First-principles data

Crystal & Case & Theory & Remark & Lowest eigenvalue of the saddle-point elastic dipole tensor relative to the orientation-averaged ground state (positive for lattice expansion) [eV] & Middle eigenvalue of ΔP = P_saddle − ⟨P_ground state⟩, with ⟨ ⟩ the average over orientations (positive for lattice expansion) [eV] & max. principal value of the migration dipole tensor, transition state minus orientational average of the ground state (> 0 for expansion) [eV] \\
\hline
quartz-type GeO₂ & Va(O)-mediated Cl(O) diffusion, path: the lowest for long-range travel along one line, charge +3 & r²SCAN & the pair may not be bound; a rival form or path lies close; depends on the cell's size; not checked against measurements & -21.7 & 0.3 & 5.1 \\